* a-WO$_3$ surface (4.1 OH nm⁻²) representing the native oxide of tungsten, reaction O-H* + MoO2(acac)2 → O-MoO(OH)(acac)2* (MoO2(acac)2 = bis(acetylacetonato)dioxomolybdenum), supercell area of 1.46 nm²: rev-vdW-DF2//r²SCAN+rVV10 (remark: r2SCAN+rVV10 missed its lab check on barriers; a lower path may exist; one patch of a glass that a learned potential made) surface reaction barrier starting from the adsorbed state 0.79 eV, E$_{TS}$ − E(separated reactants) -0.52 eV
* H-covered Si(001)-2×1, reaction SiH3CH3(g) + H* → SiH2CH3* + H2(g) (exchange with a surface group; the two bonds swap partners) at a surface Si atom, 2.36 nm² cell: HSE06-D3(BJ)//r²SCAN+rVV10 (remark: not checked against measurements) E$_{act}$ (adsorbed reactants → TS) 2.40 eV, relative energy of the TS (separated reactants = 0) 2.06 eV, transition-state energy relative to the adsorbed products 2.45 eV, overall barrier height including desorption, max(E$_j$ − E$_i$) over all states i and later states j 2.40 eV
* clean (11$\bar{2}$0) face of GaN, reaction Mg(C5H5)2(g) → MgC5H5* + C5H5* (dissociative adsorption; MgC5H5 goes to the Ga atom and C5H5 to the N atom) at two bonded surface atoms (bare Ga and bare N), surface supercell of 1.14 nm²: ωB97M-V//r²SCAN+rVV10 (remark: r2SCAN+rVV10 missed its lab check on barriers; a higher saddle may lie on the way; a lower path may exist; crowded by its periodic images; one fragment hasn't reached its own site; the saddle covers only a later part of the step; the saddle covers only part of the step) reaction barrier referenced to the starting point of the path 1.29 eV, saddle-point energy relative to the separated reactants -0.40 eV, barrier for the reverse reaction 1.06 eV, ΔE‡_overall, largest rise from any state to a subsequent one 1.29 eV
* bare Cu(111), reaction C5H4N* + H2O → pyridine + OH* at a full inhibitor layer of pyridine (bound by pyridine → C5H4N* + ½ H2; 4.7 per nm²), 1.48 nm² cell: r²SCAN+rVV10 (remark: this method missed its lab check on layers' densities and losses; a higher saddle may lie on the way) surface reaction barrier starting from the adsorbed state 1.02 eV, E$_{TS}$ − E(separated reactants) 0.66 eV
* OH-terminated α-cristobalite SiO$_2$(101), 4.9 single SiOH/nm², reaction O-SiH2I* + H2O → O-SiH2(OH)* + HI (co-reactant's ligand exchange; following O-H* + SiH2I2 → O-SiH2I* + HI; the grafted Si is bonded to one O of the surface), surface supercell of 1.63 nm²: r²SCAN+rVV10 (remark: this method missed its lab check on barriers; the saddle covers only part of the step) barrier height referenced to the adsorbed state 0.56 eV, saddle-point energy relative to the separated reactants -0.19 eV, E$_a$,rev (from an intermediate) 0.74 eV
* clean ($\bar{1}$11) facet of m-HfO$_2$, etch step CH2F2(g) → CH2F (on 1 Hf and 1 O) + F (on 1 Hf) (CH2F2 breaking its C-F bond), cell area 1.31 nm²: r²SCAN+rVV10 (remark: not checked against measurements) E(TS) − E(adsorbed state) 1.29 eV, transition-state energy vs. reactants at infinite separation 0.42 eV, reverse activation barrier, E$_a$,rev 2.71 eV, max_(i<j) (E$_j$ − E$_i$) along the reaction path 1.29 eV
* a-Si$_3$N$_4$ (4.3 F nm⁻², 4.3 NH nm⁻²), etch step (*N)2SiF2 + CH3F(g) → (*N)SiF3 + *N(CH3) (CH3F breaking the Si-N back bond; once the site has reacted with 1 HF), attack on the 1.72 Å bond of the Si with pre-reaction bonds to F (1.58, 1.58 Å) and N (1.72, 1.74 Å), in a cell of 1.16 nm²: RPBE//r²SCAN+rVV10 (remark: r2SCAN+rVV10 missed its lab check on barriers; its edge-sharing tetrahedra may be unusually reactive; one patch of a glass that a learned potential made; one site of one small amorphous model; the surface is metastable, as it has a lower form) E$_{act}$ (adsorbed reactants → TS) 2.91 eV, relative TS energy (separated reactants = 0) 2.96 eV, reverse activation barrier 3.29 eV, effective activation energy E$_a$,eff (greatest rise from any state to any later state) 2.96 eV
* bare Ru(0001), reaction CHO2* + H2O → HCOOH + OH* at a full inhibitor layer of HCOOH (bound by HCOOH → CHO2* + ½ H2; 7.6 per nm²), 1.57 nm² cell: rev-vdW-DF2//r²SCAN+rVV10 (remark: r2SCAN+rVV10 missed its lab check on layers' densities and losses) surface reaction barrier starting from the adsorbed state 1.81 eV, E$_{TS}$ − E(separated reactants) 0.97 eV
* amorphous Al$_2$O$_3$ with 7.2 OH/nm², reaction OH* + BuNH2 → C4H10N* + H2O (BuNH2 = butylamine), supercell area of 1.11 nm²: r²SCAN+rVV10 (remark: this method missed its lab check on barriers; one patch of a glass that a learned potential made; the slab has a lower form) surface reaction barrier starting from the adsorbed state 1.69 eV, E$_{TS}$ − E(separated reactants) 0.02 eV
* non-crystalline SiC hydrogenated to 42 at.% H (cell formula Si$_{40}$C$_{44}$H$_{60}$), reaction Si-CH3 + H2O → Si-OH + CH4 of one molecule with one Si-CH3 bond, bond with the minimum transition-state energy among those sampled: r²SCAN on r²SCAN+rVV10 geometries (remark: barely checked against measurements; the glass is a bond-switching model; probably about 0.2 eV too low, to judge by coupled cluster on molecules) reaction barrier measured from the molecule's most stable state beside the bond 1.77 eV
* bare (100) face of TiN, reaction MoO2Cl2 → MoO2Cl* + Cl*, supercell area of 1.16 nm²: rev-vdW-DF2//r²SCAN+rVV10 (remark: r2SCAN+rVV10 missed its lab check on barriers) surface reaction barrier starting from the adsorbed state 0.90 eV, E$_{TS}$ − E(separated reactants) -3.25 eV
* bare anatase TiO2(101), ligand transfer O* + SO2Cl2 → O-SO2Cl* + Cl*, which hands Cl to a top Ti atom (originally bonded to 5 O), 1.55 nm² cell: ωB97M-V//r²SCAN+rVV10 (remark: not checked against measurements) E(TS) − E(adsorbed state) 1.35 eV, transition-state energy vs. reactants at infinite separation 0.60 eV, reverse activation barrier, E$_a$,rev 2.35 eV, max_(i<j) (E$_j$ − E$_i$) along the reaction path 1.35 eV
* fluorinated ZnO(10$\bar{1}$0) in the wurtzite structure, 11.9×10¹⁴ F/cm², ligand transfer F* + SiCl(CH3)3 → Cl* + SiF(CH3)3, which hands Cl to a top Zn atom (originally bonded to 4 F and 1 O), cell area 1.34 nm²: RPBE//r²SCAN+rVV10 (remark: r2SCAN+rVV10 missed its lab check on barriers; the surface is metastable, as it has a lower form) E(TS) − E(adsorbed state) 0.75 eV, transition-state energy vs. reactants at infinite separation 1.24 eV, E$_{TS}$ − E$_{products}$(ads) 0.91 eV, highest overall barrier between any state and a later state, with the desorption step counted 1.24 eV
* Si$_{0.5}$Ge$_{0.5}$(100)-(2×1) with the dangling bond of each dimer atom saturated by one H, reaction SiH3Me → SiH2Me* + H* (opening one of the surface's Si-Ge bonds; SiH3Me = methylsilane), supercell area of 1.22 nm²: optB88-vdW//r²SCAN+rVV10 (remark: r2SCAN+rVV10 missed its lab check on barriers; one random arrangement of the alloy) surface reaction barrier starting from the adsorbed state 1.82 eV, E$_{TS}$ − E(separated reactants) 1.48 eV
* α-AlF$_3$(01$\bar{1}$2) decorated with a single added AlF$_3$ unit, ligand transfer F* + AlCl(CH3)2 → CH3* + AlFCl(CH3), which hands CH3 to the added Al atom (originally bonded to 5 F), cell area 1.92 nm²: RPBE//r²SCAN+rVV10 (remark: r2SCAN+rVV10 missed its lab check on barriers; a higher saddle may lie on the way; the barrier may be largely the molecule's release from another site) E(TS) − E(adsorbed state) 1.35 eV, transition-state energy vs. reactants at infinite separation 0.32 eV, E$_{TS}$ − E$_{products}$(ads) 0.36 eV, highest overall barrier between any state and a later state, with the desorption step counted 1.35 eV
* bare molybdenum(110), reaction EtI → I* + C2H5* (EtI = iodoethane), supercell area of 1.12 nm²: optB88-vdW//r²SCAN+rVV10 (remark: r2SCAN+rVV10 missed its lab check on barriers; a lower path may exist) surface reaction barrier starting from the adsorbed state 0.09 eV, E$_{TS}$ − E(separated reactants) -1.31 eV
* H-terminated Si(001)-(2×1) with a subsurface Ga neighbour (one atom, just below the reaction site), reaction H* + H* → H2(g) (recombinative desorption) at the two atoms of one dimer (Si-H and Si-H), surface supercell of 2.36 nm²: HSE06-D3(BJ)//r²SCAN+rVV10 (remark: r2SCAN+rVV10 missed its lab check on barriers; its electronic state is in doubt) E$_a$ 1.82 eV
* amorphous Ta$_2$O$_5$ substrate (OH coverage 4.7 nm⁻²) bearing the MoCl$_4$* and Cl* fragments of MoCl$_5$ in a relaxed configuration where Mo has pulled one O off the surface, reaction MoOCl4* + H2 → MoHOCl3* + HCl, supercell area of 1.27 nm²: rev-vdW-DF2//r²SCAN+rVV10 (remark: not checked against measurements; one patch of a glass that a learned potential made; the precursor's own reaction is doubtful; the reference surface relaxed to a lower form; the slab has a lower form) surface reaction barrier starting from the adsorbed state 1.20 eV, E$_{TS}$ − E(separated reactants) 1.12 eV, reaction energy with the products still adsorbed, referenced to the separated reactants 0.81 eV, overall energy change of reaction from isolated reactants to isolated products 1.23 eV, energy of desorption of the volatile product 0.42 eV
* non-crystalline SiCN hydrogenated to 39 at.% H (cell formula Si$_{36}$N$_{22}$C$_{28}$H$_{54}$), reaction Si-H + NH3 → Si-NH2 + H2 of one molecule with one Si-H bond, for one typical Si–H bond of length 1.49 Å, with Si bound to 2 H and 2 C and the departing H bound to 1 Si: rev-vdW-DF2 on r²SCAN+rVV10 geometries (remark: barely checked against measurements; the glass is a bond-switching model; probably about 0.2 eV too low, to judge by coupled cluster on molecules) reaction barrier measured from the molecule's most stable state beside the bond 2.02 eV
* bare monoclinic ZrO2(-111), ligand transfer O* + Hacnac → O-H* + acnac* (acnac = 4-iminopent-2-en-2-olate), which hands acnac to a top Zr atom (originally bonded to 6 O), 1.33 nm² cell: HSE06-D3(BJ)//r²SCAN+rVV10 (remark: not checked against measurements; the barrier may be largely the molecule's release from another site) E(TS) − E(adsorbed state) 0.41 eV, transition-state energy vs. reactants at infinite separation -1.73 eV, reverse activation barrier, E$_a$,rev 0.44 eV